DFT results

PBE run on CdHg4Te5 [I-4m2] finished: mean atomic volume = 37 A^3/atom
AM05 run on Zn4SO3 [Pm-3m] finished: mean atomic volume = 11 A^3/atom